r2SCAN+rVV10 predicts that polar orthorhombic HfO$_2$ (space group 29) with cation-site Al at 6.25% and compensating O vacancies on 1.56% of the O sublattice (stress-free, one quasi-random Hf30Al2O63 cell) (remark: not checked against measurements) has a ⟨ε$_∞$⟩ of 4.63. rev-vdW-DF2//r2SCAN+rVV10 gives the reaction Ga(OCH3)* + CH3OH(g) → Ga(OCH3)2* + H* (on O) at a top Ga atom (originally bonded to 3 O) on bare (010) face of beta-phase Ga$_2$O$_3$ (1.37 nm² cell) (remark: not checked against measurements; the surface is metastable, as it has a lower form) a reaction energy of the ligand uptake step of -2.40 eV.